Crystal	Symmetry	Case	Theory	Remark	Result
trigonal Cr₄Ge₂CN	P3̄m1	spins alternating (11-20) planes	v2-sregTM	-	magnetic moment 0.00 μB per atom
Zr3Au2In	P4/mmm	-1% uniaxial strain along [001]	r²SCAN	-	mean transverse strain 0.422 %
orthorhombic InCuO	Cmme	at 2.5 GPa	r²SCAN	-	lattice constant a 5.894 Å; lattice constant b 8.635 Å; lattice constant c 3.855 Å; density 6.581 g/cm³; mean distance to the nearest neighbour 1.991 Å
orthorhombic Fe₅Ir	Cmmm	-	GGA-PBEsol	-	lattice constant a 4.042 Å; lattice constant b 8.641 Å; lattice constant c 4.043 Å; density 11.09 g/cm³; mean distance to the nearest neighbour 2.462 Å
monoclinic C₃₈H₂₂	P2₁/c	at 0.5 GPa	TASK	doubtful	electron effective mass 3.47 electron masses
monoclinic C₆H₂F₄O₂	P2₁/c	-	HSE06+D3	-	lattice constant a 6.689 Å; lattice constant b 4.680 Å; lattice constant c 10.27 Å; density 2.019 g/cm³; mean distance to the nearest neighbour 1.240 Å; β of the conventional cell 111.3 °
tetragonal Sc₂Cu₂Sn	P4/mbm	-	GGA-PBEsol	-	formation energy -0.48 eV per atom
RuIr4Ni	Amm2	-	GGA-PBEsol	-	density of states within about 0.2 eV of the Fermi level 1.300 states/eV per atom
rhombohedral MnGe₃S₂Te₂	R3̄m	-	MACE-MPA-0 (machine-learned potential)	-	bulk modulus 57 GPa
hexagonal PtAu₅	P6̄2m	-	GGA-PBEsol	-	density 19.61 g/cm³; lattice constant a 4.916 Å; lattice constant c 4.772 Å
Bi2SeO6	Cmce	-	r²SCAN	-	density 8.774 g/cm³; mean distance to the nearest neighbour 2.019 Å; lattice constant a 5.289 Å; lattice constant b 16.00 Å; lattice constant c 5.303 Å; mean distance from the Se site to its 6 nearest neighbours 1.863 Å
AuCuZn2	Pmmn	-2.4% biaxial strain in the (001) plane	r²SCAN	-	density of states within about 0.2 eV of the Fermi level 0.277 states/eV per atom